According to HSE06, a substitutional sodium impurity at the gallium site in chalcopyrite CuGaS$_2$ [I$\bar{4}$2d] (1/8 substitution) has a theoretical maximum gap around the Fermi energy of 2.041 eV, a theoretical energy of the lowest unoccupied state relative to the highest occupied state of 0.000 eV, a net μ$_{spin}$ per cell of 0.000 μ_B and a max. atomic spin moment m$_s$ of 0.002 μ_B. As measured, undoped CuGaS2 (I-42d) has a band gap of 2.43 eV. According to r²SCAN, the (110) face of CoCu$_3$Al$_4$ intermetallic [P4/mmm] (4.1 Å thick film) has a mean nearest-neighbour distance of 2.516 angstrom, a film thickness t from the outermost nuclear positions of 2.132 angstrom and a smallest interatomic separation of 2.481 angstrom. According to PBEsol, the (110) face of hafnium zirconium nitride Hf$_3$Zr$_2$N$_4$ [C2/m] (6.0 Å thick film) has a D(E) averaged from about 0.2 eV below to about 0.2 eV above E$_F$ of 0.585 states/eV per atom. According to r²SCAN+SOC, the (001) face of HfTi$_5$In$_6$ intermetallic [Immm] (19.0 Å thick film) has a workfunction of 4.17 eV. At the optB88-vdW level, the (100) face of Lu$_2$Ni$_2$In intermetallic [P4/mbm] (10.8 Å thick film) shows a theoretical E$_{gap}$ of 0.00 eV. According to PBEsol, the (101) face of ytterbium copper antimonide YbCuSb$_2$ [P4/nmm] (11.7 Å thick film) has a specific surface energy of 0.81 J/m2. According to PBEsol, F substituting for O (site 1 of 2) in Ba3MoO6 [R-3] (1 in 24) has a substitutional energy of -0.66 eV. According to PBEsol, a substitutional bismuth impurity at the iron site (13-fold site) in Fe$_5$Al$_8$ intermetallic [I$\bar{4}$3m] (1/10 substitution) has a substitutional energy of 3.10 eV. At the MACE-MPA-0 (machine-learned potential) level, a neutral Se vacancy (site 1 of 2) in CdSn5Se6 [C2/m] (36-atom cell, from the pure elements) shows an energy of formation of 1.45 eV. At the r²SCAN+SOC level, the (110) face of Pt$_3$Pd$_2$ intermetallic [I4/mmm] (3.9 Å thick film) shows a D(E) averaged from about 0.2 eV below to about 0.2 eV above E$_F$ of 1.566 states/eV per atom. According to r²SCAN+rVV10, a neutral oxygen monovacancy (next to 1 Hf and 1 Mn) in barium hafnium manganese oxide Ba$_3$Hf$_2$MnO$_9$ [P$\bar{3}$m1] (30-atom supercell, referenced to the pure elements) (remark: doubtful: it includes the strain energy of another functional's geometry) has an energy of formation of 4.71 eV. According to r²SCAN, a neutral Rh-on-Pt antisite (site 2 of 2) in MnRhPt6 [I4/mmm] (32-atom cell, from the pure elements) has an energy of formation of 0.14 eV. According to PBEsol, Hf3Ti2Ge3 [P63/mcm] has a D(E) averaged from about 0.4 eV below to about 0.4 eV above E$_F$ of 0.555 states/eV per atom. At the PBEsol level, a substitutional platinum impurity at the nickel site (8-fold site) in YbNi$_5$ intermetallic [P6/mmm] (1/30 substitution) (remark: doubtful) shows a D(E) averaged from about 0.4 eV below to about 0.4 eV above E$_F$ of 2.817 states/eV per atom and a net μ$_{spin}$ per cell of 13.36 μ_B. At the r²SCAN level, a substitutional palladium impurity at the aluminum site (4-fold site) in brownmillerite-type Ca$_2$Al$_2$O$_5$ (1/8 substitution) shows a net μ$_{spin}$ per cell of 1 μ_B and a max. atomic spin moment m$_s$ of 0.498 μ_B. According to HSE06, a neutral Cs interstitial in CsK2CoO2 [I4/mmm] (30-atom cell) has a theoretical maximum gap around the Fermi energy of 2.257 eV, a theoretical energy of the lowest unoccupied state relative to the highest occupied state of 0.000 eV, a net μ$_{spin}$ per cell of 9 μ_B and a max. atomic spin moment m$_s$ of 1.938 μ_B.